Computed values

* Mg6MnSe8 (Fm-3m): r2SCAN+SOC magnetic anisotropy constant -0.078 MJ/m³, magnetic anisotropy energy -0.16 meV per magnetic atom
* AlH2P3O10 (P21/c): DFT (r2SCAN) elastic constant (C46) -7.3 GPa
* CaAgF3 (Cmmm): DFT (r2SCAN) (remark: elastically unstable) elastic constant (C44) -4.8 GPa, elastic constant (C55) 8.0 GPa, elastic constant (C66) 13.9 GPa
* cobalt monoboride (CoB) (Pnma): DFT (r2SCAN) bulk modulus 326 GPa
* CsDyZnSe3 (Cmcm): r2SCAN+rVV10 shear modulus 19.6 GPa, Young's modulus 48.2 GPa, Poisson ratio 0.23, density 5.61 g/cm³, hydrostatic bulk modulus 28.2 GPa, universal anisotropy index 1.1; vs lab value: density = 5.59 g/cm³ (orthorhombic, 153 K, X-ray density from lattice parameters)
* KSc(SeO4)2 (C2/m): DFT (r2SCAN) formation energy -1.6 eV per atom
* CoPd2S2 (Ibam): DFT (r2SCAN) magnetic moment 0.0 μB per atom
* KPbPSe4 (P21/m): r2SCAN+rVV10 mean Bader charge (K) 0.83 e, mean Bader charge (Pb) 1.03 e, mean Bader charge (P) 0.55 e, mean Bader charge (Se) -0.60 e